Computed values

- cubic HgBa (Pm$\bar{3}$m, No. 221): DFT-PBEsol theoretical bandgap 0.0 eV; vs observed: band gap 0 eV (CsCl type, a metal, no gap)
- cubic NiHfGe (F$\bar{4}$3m, No. 216): MS2 effective mass of electrons 0.61 mₑ
- Sr2HgN2 (I4/mmm): DFT-r2SCAN ρ 6.580 g cm⁻³, ⟨d$_{NN}$⟩ 2.248 Å, a 3.867 Å, unit-cell parameter c 13.63 Å, mean bond length between the Hg site and its 2 nearest neighbours 2.073 Å
- cubic NiAsSe (P2$_1$3, No. 198): PET-OMAD-S (machine-learned potential) isotropic shear modulus μ (Hill approximation) 55.69 GPa, Young's modulus (Voigt–Reuss–Hill average) 143.3 GPa, second-order elastic constant C$_{11}$ 200.6 GPa, second-order elastic constant C$_{12}$ 67.58 GPa, second-order elastic constant C$_{44}$ 49.46 GPa, ν (Hill average) 0.287
- cubic cadmium(II) selenide (F$\bar{4}$3m, No. 216): DFT-HSE06 theoretical direct gap E$_g$,dir 1.503 eV; vs observed: band gap 1.7 eV (zincblende, 300 K)
- tetragonal ordered Ge$_{0.5}$Si$_{0.5}$C (P$\bar{4}$m2, No. 115), +0.5% uniaxial strain along [001]: PET-MAD-S 1.6 (machine-learned potential) strain energy 0.265 meV per atom, σ (uniaxial, tension positive) 1.477 GPa
- PdAuSn (I4/mmm): DFT-PBE second-order elastic constant C$_{33}$ 188.2 GPa, second-order elastic constant C$_{44}$ 15.08 GPa, ν (Hill average) 0.395, longitudinal wave velocity of the polycrystalline aggregate 3.373 km/s, speed of sound (shear waves, polycrystal) 1.405 km/s, Debye temperature derived from elastic moduli 175.7 K
- delta-Al$_3$Pd$_2$: DFT-r2SCAN DOS near E$_F$ (about ±0.2 eV) 0.215 states/eV per atom, orientationally averaged unscreened plasma frequency 5.892 eV, basal-plane Drude plasma energy ħω_p 6.308 eV, unscreened plasma frequency along c 4.955 eV, ⟨ρλ⟩ (orientational average) 14.63 10⁻¹⁶ Ω m², in-plane ρλ product 12.88 10⁻¹⁶ Ω m²
- tetragonal WGeC$_2$ (P$\bar{4}$m2, No. 115): DFT-PBEsol DOS near E$_F$ (about ±0.2 eV) 0.485 states/eV per atom, Fermi velocity averaged over the Fermi surface 5.499 10⁵ m/s, isotropic shear modulus μ (Hill approximation) 74.82 GPa, Young's modulus (Voigt–Reuss–Hill average) 198.0 GPa, second-order elastic constant C$_{11}$ 292.9 GPa, second-order elastic constant C$_{12}$ 98.10 GPa
- trigonal WSi$_2$C$_3$ (P3m1, No. 156): r2SCAN+SOC DOS near E$_F$ (about ±0.2 eV) 0.238 states/eV per atom
- scheelite-type PbWO4 (I41/a): DFT-PBEsol a 5.465 Å, unit-cell parameter c 11.91 Å, ρ 8.499 g cm⁻³, ⟨d$_{NN}$⟩ 1.932 Å, average distance from W to its 4 nearest neighbors 1.800 Å; vs observed: a = 5.45, c = 12.03 Å (H0_4), density 8.2 g/cm³ (single crystal)
- tetragonal TaTiB$_2$ (P4/mmm, No. 123), on the lattice of TiTaC2: DFT-PBEsol ⟨d$_{NN}$⟩ 2.179 Å, mean bond length between the B site and its 6 nearest neighbours 2.187 Å